Computed values

crystal, space group, system, method, mean density of states in a window of roughly ±0.4 eV centred on E_F [states/eV per atom]
rhombohedral Pt₄Cu₃, R3, "Au-for-Pt substitution (Au_Pt) (site 1 of 2), sublattice concentration 1/16", r2SCAN, 0.738
cubic Sc₂AgGa, Fm3̄m, "neutral Sc-on-Ga antisite (Sc_Ga), supercell size: 32 atoms", PBEsol, 1.088